Ca5LaN4 (010) (C2/m), 5.4 Å film by r²SCAN => density of states within about 0.2 eV of the Fermi level 0.297 states/eV per atom
CuNiO2 (100) (C2/m), 12.1 Å film by PBEsol => density of states within about 0.2 eV of the Fermi level 0.329 states/eV per atom, spin polarisation near the Fermi level 62.16 %, largest spin moment on one atom 1.161 μB